Calculated properties

compound  symmetry  method  result
orthorhombic hafnium arsenide (Hf3As2)  Pnma, no. 62  r²SCAN  plasma frequency 2.22 eV; rms Fermi velocity 3.10 ×10⁵ m/s; resistivity times mean free path 34.0 ×10⁻¹⁶ Ω m²; lowest plasma frequency 1.92 eV; highest plasma frequency 2.59 eV; resistivity times mean free path along best axis 29.8 ×10⁻¹⁶ Ω m²
tetragonal LaZn2InAl intermetallic  I-4m2, no. 119  r²SCAN  elastic constant (C11) 132 GPa; elastic constant (C12) 32.1 GPa; elastic constant (C13) 56.2 GPa; elastic constant (C33) 124 GPa; elastic constant (C44) 61.8 GPa; elastic constant (C66) 51.6 GPa
monoclinic Sr3Ni2Sn4 intermetallic  C2/m, no. 12  r²SCAN  mean interband ε2 from 800 to 2500 nm 24
monoclinic YZrNi2 intermetallic  P2_1/m, no. 11  r²SCAN  volume 18.2 Å³ per atom
V2Ru5Ge  Pbam  r²SCAN  mean Bader charge (V) 1.21 e; mean Bader charge (Ru) -0.52 e; mean Bader charge (Ge) 0.18 e
rhombohedral lithium cobalt tin oxide (Li2CoSn3O8)  R-3m, no. 166  HSE06  theoretical band gap 3.03 eV
rhombohedral Sc2ZrZn9 intermetallic  R-3m, no. 166  r²SCAN  formation energy -0.31 eV per atom
hexagonal tantalum chromium boride (Ta3CrB8)  P6/mmm, no. 191  r²SCAN  net magnetic moment 0.00 μB per atom